Computed values

r2SCAN predicts that KRbBr2F2 [Cmmm] (1 + 1 superlattice) has an enthalpy of formation of -2.0 eV/atom. PBEsol gives Hf₂RhZr₃ [R3̄m] an enthalpy of formation of -0.2 eV/atom. HSE06 gives chalcopyrite AgInS₂ [I4̄2d] an enthalpy of formation of -0.5 eV/atom. SOGGA11 predicts that Lu2SbBi [R-3m] (remark: doubtful: it includes the strain energy of another functional's geometry) has an enthalpy of formation of -1.2 eV/atom. optPBE-vdW gives Ni3Bi [Pm-3m] (remark: doubtful: it includes the strain energy of another functional's geometry) an enthalpy of formation of 0.2 eV/atom. rVV10 gives ZrSnS2TeSe [Pm] (1 + 1 superlattice) an enthalpy of formation of -0.8 eV/atom. PET-OMat-S (machine-learned potential) gives Hf2Ti2In [Pmmm] (1 + 1 superlattice) an enthalpy of formation of -0.1 eV/atom. SOGGA gives AsIn₃Sb₂ [F222] (remark: doubtful: it includes the strain energy of another functional's geometry) an enthalpy of formation of 0.0 eV/atom. r2SCAN predicts that Mn2Mo2Fe [P4/m] (1 + 1 superlattice) (remark: doubtful: it includes the strain energy of another functional's geometry) has an enthalpy of formation of 0.3 eV/atom. HSE06 predicts that Al₃Ru₂ [I4/mmm] has an enthalpy of formation of -0.9 eV/atom. r2SCAN-L predicts that Bi₂CdZn₂ [P3̄m1] (remark: doubtful: it includes the strain energy of another functional's geometry) has an enthalpy of formation of 0.1 eV/atom. r2SCAN predicts that CsCl-type RuSi [Pm-3m] has an enthalpy of formation of -0.6 eV/atom. Experimentally, RuSi (phase not stated) has a formation enthalpy of -67 kJ/mol (298 K). TM gives SrNiRuGe2 [I-4m2] (remark: doubtful: it includes the strain energy of another functional's geometry) an enthalpy of formation of -0.5 eV/atom. HSE06 gives AsMg₂PSr [Cmme] (SL with (m, n) = (2, 2)) an enthalpy of formation of -1.0 eV/atom. HSE06 gives ordered Mo₀.₅W₀.₅Al₅ [P321] (SL with (m, n) = (2, 2)) an enthalpy of formation of -0.2 eV/atom. WC predicts that AlCoSi [P4/nmm] (remark: doubtful: it includes the strain energy of another functional's geometry) has an enthalpy of formation of -0.5 eV/atom. PBEsol gives Co₂CuPdPtSi [P4̄m2] (SL with (m, n) = (2, 2)) an enthalpy of formation of 0.0 eV/atom. PBEsol predicts that Ba2Pt2InSnGe4 [P4mm] (2 + 2 superlattice) has an enthalpy of formation of -0.7 eV/atom. PBEsol predicts that AlMg₂Ni [P6₃/mmc] has an enthalpy of formation of -0.2 eV/atom. LDA predicts that V2Fe [I4/mmm] has an enthalpy of formation of -0.2 eV/atom. r2SCAN predicts that ordered Ti₃Te₀.₅S₀.₅ [Amm2] (SL with (m, n) = (1, 1)) has an enthalpy of formation of -0.6 eV/atom. PBEsol gives ordered PbHgS₁.₅Se₀.₅ [R3m] an enthalpy of formation of -0.3 eV/atom. PET-OMat-S (machine-learned potential) gives ordered Cs₂.₅K₀.₅As [P6̄m2] an enthalpy of formation of -0.3 eV/atom. PBEsol gives Mg2C [Fm-3m] an enthalpy of formation of 0.2 eV/atom.